Q: What does r2SCAN meta-GGA give for NO<sub>2</sub>SrTa in #26 (-2% uniaxial strain along [010])?
A: The median energy of optical transitions is 6.477 eV, the energy difference ΔE with respect to the unstrained lattice is 4.419 meV/atom and the uniaxial stress (tension positive) is -5.160 GPa.

Task: estimate the rev-vdW-DF2 result for SSeSi in #14.
Answer: median energy of optical transitions 5.921 eV

Q: What does DFT (PBEsol) give for MgCd3SeTe3 in P3m1 (-3.6% biaxial strain in the (0001) plane)?
A: The median energy of optical transitions is 4.381 eV, the energy difference ΔE with respect to the unstrained lattice is 19.88 meV/atom and the mean biaxial stress (tension positive) is -2.700 GPa.

Task: estimate the r2SCAN meta-GGA result for CuFSSr in #129 (-3.6% uniaxial strain along [001]).
Answer: median energy of optical transitions 6.815 eV, energy difference ΔE with respect to the unstrained lattice 5.015 meV/atom and uniaxial stress (tension positive) -2.442 GPa

Q: What does rMS-RPBEl give for H<sub>6</sub>PdSr in #166 (on the lattice of SrNiH6)?
A: The median energy of optical transitions is 5.320 eV.

Task: estimate the r2SCAN50 result for Al2SSeTe in #1 (P1 ordered phase, 62% dissimilar pairs).
Answer: median energy of optical transitions 8.865 eV

Q: What does TASK give for Pd<sub>2</sub>Se<sub>3</sub> in #63?
A: The median energy of optical transitions is 2.925 eV.

Q: What does r2SCAN meta-GGA give for AgAlBaF<sub>6</sub> in #149?
A: The median energy of optical transitions is 14.50 eV.

Q: What does DFT (PBEsol) give for BeCaO<sub>2</sub> in #122?
A: The median energy of optical transitions is 9.231 eV.

Task: estimate the r2SCAN meta-GGA result for Ca<sub>3</sub>MgS<sub>4</sub> in #65.
Answer: median energy of optical transitions 6.958 eV

Q: What does DFT (PBEsol) give for AgBaHfNaS<sub>4</sub> in #112?
A: The median energy of optical transitions is 5.230 eV.

Task: estimate the G0W0+BSE result for Cl<sub>3</sub>OP in #31 (at 1.5 GPa).
Answer: median energy of optical transitions 13.04 eV

Task: estimate the DFT-LDA result for beta-GaSe in P63/mmc (-0.5% uniaxial strain along [0001]).
Answer: median energy of optical transitions 4.447 eV

Q: What does DFT (PBEsol) give for LiBa4Nb3O12 in Im-3m?
A: The median energy of optical transitions is 7.352 eV, the Poisson's ratio (Hill) is 0.239, the longitudinal wave velocity of the polycrystalline aggregate is 6.241 km/s, the transverse wave speed c<sub>T</sub> in a polycrystalline solid is 3.653 km/s and the Debye characteristic temperature from elastic data is 505.1 K.

Task: estimate the DFT (PBEsol) result for As<sub>3</sub>Ga<sub>7</sub>P<sub>2</sub>Sb<sub>2</sub> in #8 (at 2 GPa).
Answer: median energy of optical transitions 3.670 eV

Task: estimate the HSE06+BSE result for beta-SnS in Cmcm (+1.6% uniaxial strain along [010], other dimensions held).
Answer: median energy of optical transitions 2.788 eV